Computed values

Pt in Fm-3m, interstitial Br, most stable site, Br next to 4 Pt, Br taken from Br2 gas by DFT (r2SCAN) (remark: not checked against measurements; run without spin, though r2SCAN would give the crystal moments; the small cell strains the interstitial, raising its energy) => solution energy (without zero-point energy) 6.74 eV, solution energy (with zero-point energy) 6.78 eV
reaction NiCp(NO)* + H* → Ni(NO)* + CpH* on Al-terminated Ni2Al3(10-11) by RPBE//rev-vdW-DF2 (remark: this method puts whole depositions too far uphill; a ligand is bound by another atom than usual) => reaction energy (each species adsorbed separately) -0.28 eV
LuCu₂ in Imma, (011) single crystal, in-plane transport perpendicular to [100], fully diffuse surface scattering (p = 0) by r²SCAN + a Boltzmann size-effect model (remark: not checked against measurements; its bulk resistivity comes from a calculation that missed its lab check) => square-wire resistivity at 295 K (5 nm wide) 52.5 μΩ cm, square-wire resistivity at 295 K (10 nm wide) 38.3 μΩ cm, square-wire resistivity at 295 K (20 nm wide) 30.9 μΩ cm
MoC (molybdenum monocarbide) in P6̄m2, vacancy-assisted Re migration, occupying the Mo lattice site, associated with a missing Mo atom by DFT (r2SCAN) (remark: a structure wasn't relaxed in its final electronic state) => Bader charge of Re (in the lowest state) 1.12 e, magnetic moment of Re (in the lowest state) 0 μB, relaxation volume (in the lowest state) -3.4 Å³, shortest Re-C distance (in the lowest state) 2.16 Å
hydroxylated (001) surface of anatase TiO₂ with 4.7 terminal OH groups per nm², surface O atom (bonded to Ti, and to Ti of the adsorbate; level with the adsorbate-free surface's top heavy atom) beside the adsorbed product of the step O-H* + TiF4 → O-TiF3* + HF, at a coverage of 0.78/nm² by PBEsol ΔSCF on r²SCAN+rVV10 geometries (remark: its lab check passed, but had no case like this; the real surface's full reconstruction is left out; the product may have lower forms) => core-level O 1s binding energy (from the vacuum level of the adsorbate-free surface, calibrated to one measured line) 535.83 eV, core-level O 1s binding-energy shift (relative to the substrate's own line) 0.14 eV
dissociation of adsorbed CH₂NH into adsorbed CH₂N and H on the Si/Ti-terminated Ti₅Si₃(0001) surface by RPBE//rev-vdW-DF2 (remark: not checked against measurements; the program warned about an electronic state) => reaction energy (each species adsorbed separately) -1.57 eV
the aqueous cleavage of the Si-H bond of Si(SiH3)3-H (a cluster model of silicon) by HF2⁻, 6 further explicit waters, etchant at 1 mol/L, an alternative to the lowest path found, direct path with no adduct by LC-ωPBE-D3(BJ)/SMD//B3LYP-D4 (remark: this method missed its lab check) => Gibbs energy barrier at 25 °C (largest rise from the reactants or any minimum reached first) 103.0 kJ/mol
hexagonal La2O3 in P-3m1, Co on La's site, net spin 2 μB at charge -2 and 1 μB at charge -3 by DD-r²SCAN (remark: it has rearranged away from the named sites; a lower electronic state was found; the host also self-traps holes; such values missed their lab check) => emission width at 0 K (hole capture at charge -3) 0.49 eV
3-atom Re cluster on Si(100)-(2×1):H with one H on each dimer atom, best structure found, including reacted configurations by rev-vdW-DF2 (remark: the same calculation in r2SCAN+rVV10 missed its lab check; may include a change of the surface itself; an atom lies within the surface; it reacts with the surface, and a lower structure may well be missing) => energy per atom relative to the bulk metal 2.31 eV, binding energy per atom against free atoms (positive if bound) 5.77 eV
zincblende gallium monoarsenide, point defect Mo_{Ga}, μ_tot(q = 0) = 1 μB, μ_tot(q = -1) = 0 μB by DFT (r2SCAN) (remark: the spin is unsure; one charge would lose its carrier to a band; such values missed their lab check) => emission width at 0 K (hole capture at charge -1) 0.09 eV
sinoite (disilicon dinitride oxide), point defect Mn_{Si}, charge -2, spin 5/2, about C1 symmetry, nucleus: Si with 1 O at 1.56 Å and 3 N at 1.75 Å, 3.13 Å from the atom with the most spin by DD-PBE0 on HSE06 geometries (remark: the isotropic part lacks core polarization) => isotropic ²⁹Si hyperfine coupling a -4.62 MHz, axial ²⁹Si hyperfine coupling b (A∥ = a + 2b) -0.52 MHz
aqueous cleavage of the Ga-O bond of Ga(OH)2(H2O)-OSn(OH)3 (a cluster model of an oxide of In, Ga, Zn or Sn, such as IGZO or ITO) by H2O2 (keeping its O-O bond), 3 additional explicit water molecules, 1 M etchant, pathway in which the metal first binds the incoming group by ωB97M-V/C-PCM//B3LYP-D4 (remark: this method missed its lab check; the metal has fewer neighbors than in many solids, so may react far more easily than its film; the metal may hold too few waters; ωB97M-V's barriers on metals are below measured ones; forms with a further bridge, which can be much lower, were left out) => Gibbs energy barrier at 25 °C (largest rise from the reactants or any minimum reached first) 54.0 kJ/mol, log10 of the Eyring rate per bond in s⁻¹ (25 °C, 1 mol/L of etchant) 3.3
theta-aluminium oxide, Nᵢ diffusion, path: the lowest for long-range travel along one line, charge -3 by DFT-PBEsol (remark: a rival form or path lies close; not checked against measurements) => lowest principal value of the saddle's elastic dipole less the ground state's orientation average (positive if it expands the crystal) -10.4 eV, middle principal value of the saddle's elastic dipole less the ground state's orientation average (positive if it expands the crystal) -1.8 eV, highest principal value of the saddle's elastic dipole less the ground state's orientation average (positive if it expands the crystal) 4.2 eV
CoSi₂(111) (Si-terminated)/β-Si₃N₄(0001) CSL interface with Ta in place of Co, 1 solute per 0.49 nm², 4:1 surface unit cell match, twist angle 0°, Si₃N₄ strain -1.2% and -1.2% by DFT (r2SCAN) (remark: not checked against measurements; an idealized interface, with no sites tried inside the Si3N4; depends on the coverage, as the cell is narrow; the fracture surfaces are metastable) => free-surface segregation energy from its most stable form, off the lattice sites beside an empty Co site, in bulk CoSi2 (negative if bound) (solute on the CoSi2 fracture surface) -1.16 eV
van der Waals bilayer of WSSe in AbA BcB registry with the S sides of its two S-W-Se layers facing each other, under -4% biaxial strain, stacking listed bottom to top, anions in uppercase by HSE06 on r²SCAN+rVV10 geometries (remark: not checked against measurements) => splitting of the top two valence bands at K 50 meV, mean electrostatic potential at the upper layer's atoms minus the lower's -45.8 mV
layered hexagonal (held flat) AlN with In on 8.33% of the cation sites and Lu on 8.33% of the cation sites, stress-free, one quasi-random Al40In4Lu4N48 cell by r²SCAN+rVV10 => effective coordination number of N 4.3, mean bond length of N 1.980 Å